Compound & Symmetry & Case & Method & Density of states within about 0.2 eV of the Fermi level [states/eV per atom] \\
\hline
cubic Re$_{3}$Si & Fm$\bar{3}$m, cubic & keeping the Ti$_{3}$Si lattice & revTPSS & 0.916 \\